LaPtAgAl2 (space group P4/nmm, #129) was studied in r2SCAN, where its CIE 1976 lightness equals 79, its a* coordinate in CIELAB color space equals 4, its color parameter b* equals 2 and its CIE 1976 a,b chroma equals 4.
Ba2MgZn4Ge3 (space group P-4m2, #115) was studied in r2SCAN, where its CIE 1976 lightness equals 77, its a* coordinate in CIELAB color space equals -1, its color parameter b* equals 0.00 and its CIE 1976 a,b chroma equals 1.
Within r2SCAN, BaMg6Ga2 (space group P4/mmm, #123) is found to have a CIE 1976 lightness of 87, an a* coordinate in CIELAB color space of -1, a color parameter b* of 0.00 and a CIE 1976 a,b chroma of 1.
Within r2SCAN, Mg3Pd5 (space group Cmmm, #65) is found to have a CIE 1976 lightness of 83, an a* coordinate in CIELAB color space of 0.00, a color parameter b* of 5 and a CIE 1976 a,b chroma of 5.
Ca2RhGa7 (space group P-4m2, #115) was studied in r2SCAN, where its CIE 1976 lightness equals 82, its a* coordinate in CIELAB color space equals 1, its color parameter b* equals -1 and its CIE 1976 a,b chroma equals 1.
Ho2RhIn8 (space group P4/mmm, #123) was studied in r2SCAN, where its CIE 1976 lightness equals 84, its a* coordinate in CIELAB color space equals -2, its color parameter b* equals 1 and its CIE 1976 a,b chroma equals 2.
Within r2SCAN, MgZr2S4 (space group P2/m, #10) is found to have a CIE 1976 lightness of 47, an a* coordinate in CIELAB color space of -4, a color parameter b* of -24 and a CIE 1976 a,b chroma of 25.
Within r2SCAN, CaRu4B4 (space group P42/nmc) is found to have a CIE 1976 lightness of 79, an a* coordinate in CIELAB color space of 2, a color parameter b* of 2 and a CIE 1976 a,b chroma of 3.
Sc2MgPd4Al (space group R-3m, #166) was studied in r2SCAN, where its CIE 1976 lightness equals 71, its a* coordinate in CIELAB color space equals 4, its color parameter b* equals 10 and its CIE 1976 a,b chroma equals 11.
Within r2SCAN, Ba3Cu2Zn4 (space group P-6m2) is found to have a CIE 1976 lightness of 84, an a* coordinate in CIELAB color space of 0.00, a color parameter b* of 8 and a CIE 1976 a,b chroma of 8.
Ca6Cu2Al (space group Immm, #71) was studied in r2SCAN, where its CIE 1976 lightness equals 84, its a* coordinate in CIELAB color space equals -2, its color parameter b* equals 9 and its CIE 1976 a,b chroma equals 9.
Fe3Rh (space group P4/mmm) was studied in r2SCAN, where its CIE 1976 lightness equals 81, its a* coordinate in CIELAB color space equals 0.00, its color parameter b* equals 5 and its CIE 1976 a,b chroma equals 5.
Within r2SCAN, SrMg3Ag (space group P21/m, #11) is found to have a CIE 1976 lightness of 88, an a* coordinate in CIELAB color space of 1, a color parameter b* of 1 and a CIE 1976 a,b chroma of 1.
Within r2SCAN, Ir5Pd (space group Cmmm) is found to have a CIE 1976 lightness of 90, an a* coordinate in CIELAB color space of 1, a color parameter b* of 1 and a CIE 1976 a,b chroma of 2.
Y4GeAsTe2 (space group P2/m, #10) was studied in r2SCAN+rVV10, where its CIE 1976 lightness equals 64, its a* coordinate in CIELAB color space equals 1, its color parameter b* equals 1 and its CIE 1976 a,b chroma equals 2.
MgZrSn (space group P4/nmm, #129) was studied in r2SCAN, where its CIE 1976 lightness equals 77, its a* coordinate in CIELAB color space equals 0.00, its color parameter b* equals 4 and its CIE 1976 a,b chroma equals 4.
CsAuGa2 (space group Cmcm, #63) was studied in r2SCAN, where its CIE 1976 lightness equals 71, its a* coordinate in CIELAB color space equals 5, its color parameter b* equals 3 and its CIE 1976 a,b chroma equals 6.
MgFe2B4 (space group Immm) was studied in r2SCAN, where its CIE 1976 lightness equals 78, its a* coordinate in CIELAB color space equals 2, its color parameter b* equals 6 and its CIE 1976 a,b chroma equals 6.
Within r2SCAN, LaMoB3 (space group P21/m, #11) is found to have a CIE 1976 lightness of 76, an a* coordinate in CIELAB color space of 1, a color parameter b* of 0.00 and a CIE 1976 a,b chroma of 1.
La7In3 (space group Immm, #71) was studied in r2SCAN, where its CIE 1976 lightness equals 83, its a* coordinate in CIELAB color space equals -1, its color parameter b* equals 3 and its CIE 1976 a,b chroma equals 3.
Within r2SCAN, MgCuGa (space group Imma, #74) is found to have a CIE 1976 lightness of 88, an a* coordinate in CIELAB color space of 0.00, a color parameter b* of 2 and a CIE 1976 a,b chroma of 2.
Within r2SCAN, Ti2NH (space group P3m1, #156) is found to have a CIE 1976 lightness of 79, an a* coordinate in CIELAB color space of 1, a color parameter b* of 3 and a CIE 1976 a,b chroma of 3.
Ni5Zn (space group P-62m, #189) was studied in r2SCAN, where its CIE 1976 lightness equals 84, its a* coordinate in CIELAB color space equals 2, its color parameter b* equals 4 and its CIE 1976 a,b chroma equals 5.
Y2SbSe (space group Pmmn, #59) was studied in r2SCAN+rVV10, where its CIE 1976 lightness equals 59, its a* coordinate in CIELAB color space equals -3, its color parameter b* equals -8 and its CIE 1976 a,b chroma equals 9.
CuPd4Se8 (space group F-43m, #216) was studied in r2SCAN, where its CIE 1976 lightness equals 79, its a* coordinate in CIELAB color space equals -3, its color parameter b* equals 1 and its CIE 1976 a,b chroma equals 3.
ZrAl2Si (space group Cmcm) was studied in r2SCAN, where its CIE 1976 lightness equals 84, its a* coordinate in CIELAB color space equals 0.00, its color parameter b* equals 3 and its CIE 1976 a,b chroma equals 3.
Within r2SCAN, Sc4SiPSe2 (space group P2/m, #10) is found to have a CIE 1976 lightness of 68, an a* coordinate in CIELAB color space of 2, a color parameter b* of 6 and a CIE 1976 a,b chroma of 6.
Ta6PdAu (space group Pm-3, #200) was studied in r2SCAN, where its CIE 1976 lightness equals 84, its a* coordinate in CIELAB color space equals -3, its color parameter b* equals 1 and its CIE 1976 a,b chroma equals 4.
Within r2SCAN, Sc2Ni3Si (space group R-3m, #166) is found to have a CIE 1976 lightness of 77, an a* coordinate in CIELAB color space of -1, a color parameter b* of 7 and a CIE 1976 a,b chroma of 7.
Within r2SCAN, NiCu5Al6 (space group Cmmm, #65) is found to have a CIE 1976 lightness of 87, an a* coordinate in CIELAB color space of 0.00, a color parameter b* of 0.00 and a CIE 1976 a,b chroma of 1.
LaZn2 (space group Fd-3m, #227) was studied in r2SCAN, where its CIE 1976 lightness equals 86, its a* coordinate in CIELAB color space equals 2, its color parameter b* equals 1 and its CIE 1976 a,b chroma equals 2.
Mg2In2Bi3 (space group P-1, #2) was studied in r2SCAN+rVV10, where its CIE 1976 lightness equals 84, its a* coordinate in CIELAB color space equals -1, its color parameter b* equals 2 and its CIE 1976 a,b chroma equals 2.